potassium manganese phosphate [P-1, triclinic] by r2SCAN+U -> heat of formation -2.49 eV/atom